- trigonal Co$_2$Rh$_3$Ru (P3m1, No. 156): PET-OMat-S (machine-learned potential) E$_{form}$ 0.09 eV per atom
- monoclinic ordered AuAsSe$_{0.5}$S$_{0.5}$ (Pc, No. 7): r2SCAN+D3(BJ) V/N 22.6 Å^3/atom
- purple plague (AuAl$_2$) (Fm-3m, No. 225), shear strain of +4.5% between the [001] and [110] directions: r²SCAN mean distance to the closest neighbouring atom 2.581 angstrom, shortest Au–neighbor distance in the first coordination shell 2.581 angstrom, d$_{max}$ from Au to its first coordination shell 2.620 angstrom
- triclinic C$_8$H$_6$N$_2$O$_2$S$_4$ (P-1, No. 2), 1.5 GPa: rVV10 theoretical band gap 0.85 eV
- hexagonal titanium monoselenide (P-6m2, No. 187), cell parameters taken from ZrSe: HSE12s density of states within about 0.2 eV of the Fermi energy 0.137 states/eV per atom
- tetragonal ordered In$_{0.5}$Ga$_{0.5}$As$_{0.5}$Sb$_{0.5}$ (P4/mmm, No. 123): DFT-LDA theoretical band gap 0.00 eV
- monoclinic ordered SrNiSn$_{0.5}$Si$_{1.5}$ (Cm, No. 8): HISS density of states within about 0.4 eV of the Fermi energy 0.291 states/eV per atom
- PdP2F12 (P-1): vdW-DF-cx (remark: doubtful: it includes the strain energy of another functional's geometry) E$_{form}$ -2.42 eV per atom
- tetragonal magnesium antimonate (P-42$_1$m, No. 113): SevenNet-0 (machine-learned potential) G$_{Hill}$ 73.65 GPa, modulus of elasticity (Hill average) 189.4 GPa, C11 206.4 GPa, C12 124.2 GPa, C13 101.0 GPa, C33 261.4 GPa
- tetragonal Al$_2$CuCo$_2$IrMn$_2$ (P-4m2, No. 115), P-4m2 configuration, 100% heteroatomic pairs: PBEsol+DMFT largest paramagnetic-state d-shell local moment at long times 3.368 μB, largest instantaneous d-shell moment m$_{inst}$ 3.559 μB
- Sr2UMgO6 (Fm-3m): r²SCAN E$_{form}$ -3.26 eV per atom
- tetragonal InCoTiHf (P4mm, No. 99), uniaxially strained by -2% along [110]: r²SCAN theoretical band gap 0.00 eV